Calculated properties

At the ωB97M-V//r2SCAN+rVV10 level, a full inhibitor layer of benzotriazole (bound by benzotriazole + OH* → C6H4N3* + H2O) on amorphous Al2O3 film surface with an areal OH density of 7.2/nm² (1.11 nm² surface unit cell, packing density 3.6 molecules/nm²) (remark: r2SCAN+rVV10 missed its lab check on layers' densities and losses; one patch of a glass that a learned potential made; the slab has a lower form) shows a mean per-molecule reaction energy (ΔE) of -0.54 eV and a ΔE_rxn for re-adsorbing the most weakly bound molecule of -0.28 eV.
At the PBEsol + transition-state theory with r2SCAN vibrations level, V_Hf-V_Al divacancy in orthorhombic HfAl (No. 63) (remark: the same calculation in r2SCAN missed its lab check on diffusion in compounds; a lower path may exist) shows a log10 of the defect diffusion coefficient along the c axis in cm²/s at 300 °C of -8.0.
At the transition-state theory on r2SCAN+rVV10 level, H2 adsorbed on O-precovered Ru(0001) (θ = 0.25 ML, hcp hollows, 2×2 structure) (surface cell area 1.01 nm², p = 10 Pa) (remark: not checked against measurements) shows a common logarithm of the fraction of sites occupied by the intact molecule at equilibrium at 250 °C, disregarding reactions of -3.5.
At the LAK with a full core hole on r2SCAN geometries level, an O atom (of a hydroxyl; neighbours Ga at 2.04 Å (which has 5 O), In at 2.28 Å (5 O), In at 2.34 Å (6 O); H at 0.979 Å; 0.98 Å from the defect) at interstitial H (charge +1; as a hydroxyl; nearest metals Ga at 2.5 Å, Zn at 2.6 Å, In at 2.7 Å, In at 2.9 Å and In at 3.1 Å) in a-InGaZnO (In:Ga:Zn = 3:1:1) (broadened by 1 eV, energy scale aligned to the experimental peak of ZnO) (remark: such values missed their lab check; a learned potential made the glass) shows an onset energy of the oxygen K-edge NEXAFS spectrum at the 0.25 Mb level of 533.62 eV, a normalized first moment of the O K-edge XAS spectrum over 528–548 eV of 539.16 eV, an O K-edge XAS peak position (1st of 2 peaks) of 536.1 eV and an energy of the 2nd of 2 peaks in the O K-edge XANES of 539.4 eV.
At the rev-vdW-DF2 level, N2H4 adsorbed on Ir(111) precovered with 7.8 F per nm² (1.03 nm² cell) shows a shortest N–Ir bond length between adsorbate and surface of 2.10 Å, a maximum N-H bond length within the adsorbate of 1.04 Å and a N–N bond length in the adsorbate of 1.48 Å.
According to DFT (PBEsol), the band of the bend of CH bonded to two C and Hf (mixed with the C-C stretch of CH bonded to two C and Hf; the 2nd highest in wavenumber of 5 such; 2 modes per cell) at the reacting site after the step N-H* + HfCp(NMe2)3 → N-Hf(C5H5)(NMe2)2* + HNMe2 on NH2/NH-terminated β-Si3N4(0001) (6.0 NH2 nm⁻², 6.0 NH nm⁻²) (cell area 1.5 nm²) (remark: not checked against measurements; the product may have lower forms) has an out-of-plane IR intensity per cell of 0.1 km/mol.
According to ωB97X-D3(BJ), gaseous B(NMe3) (name: (trimethylamine)boron) has a R_B–N of 1.686 Å.
According to transition-state theory with Eckart tunneling on r2SCAN-D4//ωB97X-D3(BJ), the gas-phase ligand-exchange reaction WOCl4 + SiH2I2 → WOCl3I + SiH2ClI (remark: not checked against measurements) has a log₁₀ of the rate coefficient in cm³ molecule⁻¹ s⁻¹ at 100 °C in the high-pressure limit of -27.2, a log₁₀ of the rate coefficient in cm³ molecule⁻¹ s⁻¹ at 200 °C in the high-pressure limit of -24.7, a log₁₀ of the rate coefficient in cm³ molecule⁻¹ s⁻¹ at 300 °C in the high-pressure limit of -23.1 and a log₁₀ of the rate coefficient in cm³ molecule⁻¹ s⁻¹ at 400 °C in the high-pressure limit of -21.9.
At the r2SCAN+rVV10 level, pseudomorphic Al on bare MgO(100) (3 monolayers) shows an electronic work function (EWF) of 4.40 eV, a nearest-neighbor distance from the first layer to substrate O of 2.26 Å, an average Bader charge of the first-layer atoms of -0.09 e and a surface-layer spin moment per atom, magnitude, from Hirshfeld analysis of 0.00 μ_B.
At the r2SCAN+rVV10 level, polar o-HfO2 with 6.25% of the cations replaced by Gd and 1.56% of the O sites left vacant as compensation ((111) layer biaxially strained by -2%, one Hf30Gd2O63 quasirandom cell, no configurational averaging) shows an ECN of Gd of 6.4, a mean bond length around Gd of 2.274 Å, an ECN of Hf of 6.7, a mean bond length around Hf of 2.115 Å, an ECN of O of 3.4 and a mean bond length around O of 2.120 Å.
At the HSE06 on r2SCAN geometries level, an O atom (bonded to 2 In and 1 Zn; 3.05 Å from the defect) at an O vacancy (charge 0; the missing O was bonded to 2 In and 1 Ga; nearest metals Ga at 1.5 Å, In at 1.8 Å, In at 2.4 Å, Zn at 3.2 Å and Zn at 3.2 Å) in amorphous phase of InGaZnO4 (3 K/ps quench) (remark: such values missed their lab check; a learned potential made the glass) shows a C_Q(¹⁷O) of 5.99 MHz.
At the RPBE//rev-vdW-DF2 level, adsorbed PF3 on the Ni/Si-terminated (111) surface of NiSi (surface cell area 1.16 nm²) (remark: not checked against measurements) shows an adsorption energy per adsorbate averaged over the adlayer, 0.9 per square nanometre, negative if bound of -0.30 eV, an adsorption energy per adsorbate averaged over the adlayer, 1.7 per square nanometre, negative if bound of -0.27 eV, an adsorption energy per adsorbate averaged over the adlayer, 2.6 per square nanometre, negative if bound of -0.27 eV, an adsorption energy per adsorbate averaged over the adlayer, 3.5 per square nanometre, negative if bound of -0.15 eV, an adsorption energy per adsorbate averaged over the adlayer, 4.3 per square nanometre, negative if bound of 0.00 eV and an adsorption energy per adsorbate averaged over the adlayer, 5.2 per square nanometre, negative if bound of 0.24 eV.
At the DFT (r2SCAN) level, tetragonal Ir2ZnB2 (No. 139) (cell and coordinates from the r²SCAN meta-GGA) shows a ⟨vF⟩ of 6.31 ×10⁵ m/s.
According to ωB97M-V without VV10//ωB97X-D3(BJ), gaseous GeCp2 (name: bis(cyclopentadienyl)germanium) has a μ of 0.07 D.
According to PBEsol at r2SCAN's lattice, the point defect C_{Al} in AlN (aluminum nitride) (charge state +1, C_3v symmetry) has an average distance between the defect C atom and 4 neighboring N atoms of 1.565 Å.
According to ωB97X-D3(BJ), the gas-phase reaction Al(CH3)3 + Si(OCH3)(OSiH3)3 → Al(CH3O)(CH3)2 + Si(CH3)(OSiH3)3 (second reactant: a molecular model of a methoxy group; surface modeled: silica) has a new Al–O bond length in the first product of 1.70 Å, an Al–O Mayer bond order in the first product (new bond) of 1.14, a first product's Hirshfeld charge on aluminum of 0.62 e, a newly formed Si–C bond distance in product 2 of 1.84 Å, a Mayer bond order of the new Si-C bond in the second product of 1.22 and a Hirshfeld partial charge on Si at the reaction center of the second product of 0.57 e.
At the rev-vdW-DF2 level, the reaction Ir(cyclo[C(CHCH3)CHCHCHCH])(cod)* → Ir(cod)* + cyclo[C(CHCH3)CHCHCHCH]* on Si-terminated IrSi(011) (axes b < a < c) (cod: 1,5-cyclooctadiene) (remark: this method puts whole depositions too far uphill) shows an energy of reaction with all species adsorbed separately of -1.12 eV.
At the r2SCAN-D4//PBE0-D3(BJ) level, the gas-phase reaction AlH2(iPr-amd) → AlH2(CH3) + CH3CH(CH3)NCNCH(CH3)CH3 (iPr-amd: N,N'-diisopropylacetamidinate) (remark: the same calculation in ωB97M-V missed its lab check on main-group barriers; the saddle lies below the separated products; a bond opens before this saddle, over an unknown barrier) shows an activation enthalpy at 298 K (one step) of 228.3 kJ mol⁻¹.
According to B3LYP-D4/C-PCM with no outer waters, [Au(C2O4)(OH)]2- (solvent: water) (linear, singlet, ligand bound by 1 carboxyl O; ligand, in any protonation state: oxalate) has a gold–carboxyl oxygen bond length of 2.057 Å and an Au–O distance to the hydroxido ligand of 2.012 Å.
According to hybrid DFT (HSE06), As on Si's site next to interstitial H in α-quartz SiO2 (P3221) (charge +1, spin 1/2, about C1 symmetry, nucleus: O with 1 H at 0.99 Å, 1 Si at 1.68 Å and 1 As at 2.20 Å, 2.2 Å from the atom with the most spin) (remark: this charge is never the stable one) has a local p-channel spin population (PAW-sphere projection) of 0.151 electrons.
At the r2SCAN-D4//ωB97X-D3(BJ) level, the gas-phase oxidative addition Ru(tmm)(CO)2 + CH3CH2I → Ru(C2H5)(tmm)I(CO)2 (tmm: trimethylenemethane) (remark: the same calculation in ωB97M-V missed its lab check on transition metals' reaction enthalpies; a species has a lower, rearranged form) shows an enthalpy change of the reaction at 298 K of -41.4 kJ mol⁻¹.
According to TASK on r2SCAN geometries, Si3Ge (space group P-4m2) in which Sb replaces 3.12% of the Ge atoms (3.8×10²⁰ cm⁻³) (ordered alloy, neutral dopants in a periodic supercell, undoped r2SCAN lattice parameters, without SOC) (remark: the same calculation in HSE06 missed its lab check) has an optical mass for the same number of electrons added to the frozen bands of the undoped host of 0.433 m_0 and an unscreened Drude plasma frequency of the pure host with equivalent rigid-band electron doping of 1.10 eV.
According to r2SCAN-D4//PBE0-D3(BJ), the gas-phase reaction AlF3(py) → AlF3 + pyridine (py: pyridine) (remark: this method missed its lab check) has a BDE at 298 K of 183.5 kJ mol⁻¹.
According to CCSD(T)//ωB97X-D3(BJ), dissociative electron capture by gaseous AlH(PH3) to form the AlH⁻ anion and neutral PH3 (remark: not checked against measurements) has a 0 K thermochemical threshold energy of 0.01 eV.